Calculated properties

Q: What does GGA-PBEsol give for Na4Ta3NbSe6Te2 [Cm]?
A: The volume is 21.0 Å³ per atom.

Task: estimate the r2SCAN+rVV10 result for Co at the Ge position in α-germanium telluride [R3m] (1-in-16 replacement).
Answer: net spin moment of the cell 3 μB and largest spin moment on one atom 2.345 μB

Q: What does LDA give for vanadium at the Zr position in ZrBr2I2 [P-1] (1-in-6 replacement)?
A: The net spin moment of the cell is 0.999 μB and the largest spin moment on one atom is 1.066 μB.

Task: estimate the r2SCAN+D3(BJ) result for TeOSe [P2_1/m].
Answer: lattice constant a 4.284 Å, lattice constant b 3.701 Å and lattice constant c 7.876 Å

Q: What does HSE give for O at the N position (next to 2 Hf and 4 Ti) in ordered Hf0.75Ti0.25N [P4/mmm] (1-in-16 replacement)?
A: The substitution energy is -1.51 eV.

Task: estimate the r2SCAN+SOC result for the (11-20) surface of BaAuGe [P-6m2] (6.7 Å film).
Answer: computed band gap 0.00 eV

Task: estimate the HSEsol result for a (110)-oriented surface of ordered W0.5Mo0.5Si [P4mm] (film 13.4 angstroms in thickness) (remark: doubtful: it includes the strain energy of another functional's geometry).
Answer: surface energy 2.66 J/m²

Q: What does vdW-DF3-opt1 give for Ti2SnS4Te2 [Cm]?
A: The density of states within about 0.4 eV of the Fermi level is 0.324 states/eV per atom.

Task: estimate the LDA result for In5P3Sb2 [C2].
Answer: computed band gap 0.00 eV

Q: What does LDA give for Pb7Se6Te [R-3m]?
A: The computed widest gap near the Fermi level is 0.418 eV and the computed gap between filled and empty levels is 0.418 eV.

Q: What does GGA-PBEsol give for Sc3AlTe6 [R-3]?
A: The formation energy is -1.00 eV per atom.

Task: estimate the r2SCAN+rVV10 result for Rb2RhCo2S4 [Fmmm].
Answer: largest spin moment on one atom 1.188 μB

Task: estimate the GGA-PBEsol result for CdZn2STe2 [Imm2].
Answer: volume 26.7 Å³ per atom

Q: What does r2SCAN+rVV10 give for Sn substituting for Sb in Cs2PbSbH [P21/m] (1 in 8)?
A: The net spin moment of the cell is 1 μB and the largest spin moment on one atom is 0.370 μB.

Task: estimate the r²SCAN result for a (010)-oriented surface of PtNi3Si4 [P2_1/m] (film 3.4 angstroms in thickness).
Answer: density of states within about 0.2 eV of the Fermi level 0.427 states/eV per atom

Q: What does GGA-PBEsol give for S at the Se position in BeAg2GeSe4 [I-4] (1-in-16 replacement)?
A: The substitution energy is -0.26 eV.

Q: What does LDA give for Ba2OHI [C2/m] (remark: doubtful: it includes the strain energy of another functional's geometry)?
A: The formation energy is -2.06 eV per atom.

Q: What does GGA-PBEsol give for TaNbCN [P3m1]?
A: The density of states within about 0.2 eV of the Fermi level is 0.502 states/eV per atom, the mean Fermi velocity is 3.865 10⁵ m/s, the shear modulus (Hill average) is 194.6 GPa, the Young's modulus (Hill average) is 485.9 GPa, the elastic constant C11 is 573.9 GPa and the elastic constant C12 is 208.9 GPa.

Task: estimate the r²SCAN result for HfTa5Mn6 [Cmmm] (remark: doubtful: it includes the strain energy of another functional's geometry).
Answer: formation energy -0.11 eV per atom

Q: What does BEEF-vdW give for a (010)-oriented surface of TiMo3 [Immm] (film 4.4 angstroms in thickness)?
A: The computed band gap is 0.00 eV.

Task: estimate the LDA result for a neutral H interstitial defect in ScInTe2 [R3m] (28 atoms per supercell).
Answer: density of states within about 0.4 eV of the Fermi level 0.143 states/eV per atom

Task: estimate the rVV10 result for a 2D sheet of AgCoCl3 [Cmc2_1] (1L) (remark: not the ground state).
Answer: electron affinity 5.73 eV

Q: What does PET-OMAD-S (machine-learned potential) give for SrCaMg2Zn2Ge4 [C222]?
A: The formation energy is -0.41 eV per atom.

Q: What does HSE give for Pt substituting for Mo in TaMoN [P4/nmm] (1 in 8)?
A: The density of states within about 0.4 eV of the Fermi level is 0.271 states/eV per atom.

Task: estimate the GGA-PBEsol result for a slab cut parallel to the (110) plane of Na2LiCoH6 (ca. 7 Å thick).
Answer: ionization potential 4.30 eV

Task: estimate the HSE result for Ir2CoZn [R3m].
Answer: net magnetic moment 0.54 μB per atom

Q: What does BLYP give for MgYNi2Si2 [P-3m1]?
A: The density of states within about 0.2 eV of the Fermi level is 0.517 states/eV per atom.

Q: What does r2SCAN+SOC give for vanadium at the La position in rhombohedral perovskite lanthanum gallate (1-in-6 replacement)?
A: The net spin moment of the cell is 1.993 μB, the largest spin moment on one atom is 1.851 μB and the largest orbital moment on one atom, in size is 0.028 μB.

Task: estimate the r²SCAN result for a (001)-oriented surface of Pd6CuAl2 [Fmmm] (film 18.2 angstroms in thickness).
Answer: density of states within about 0.2 eV of the Fermi level 0.282 states/eV per atom

Q: What does LDA give for SbAsP6 [R3]?
A: The bulk modulus is 45 GPa.

Task: estimate the HSE result for the (11-20) surface of CdGa4Sb4S [R3m] (4.3 Å film).
Answer: computed smallest direct gap 2.117 eV

Q: What does HSE give for a (11-20)-oriented surface of Al4P2AsSb [P3m1] (film 4.0 angstroms in thickness)?
A: The mean distance to the nearest neighbour is 2.362 Å, the distance between the film's outermost nuclei is 3.030 Å and the shortest distance between two atoms is 2.292 Å.